r2SCAN predicts that AlBN₂ (space group P2₁/c) has a magnetic moment per atom of 0.00 μB/atom.